Formula & System & Theory & Remark & Fermi-contact term A$_{iso}$ for Ge-73, atom of highest spin density, q = 0 [MHz] \\
\hline
Ge-centred dangling bond with Si₂Ge back-bonds near the SiO$_2$/Si$_{0.5}$Ge$_{0.5}$(001) interface with Si$_{0.5}$Ge$_{0.5}$ at its own relaxed lattice constant & 0.9 Å into the Si0.5Ge0.5 from interface 1 & HSE06 & one site in one model; this method missed its lab check & -138.9 \\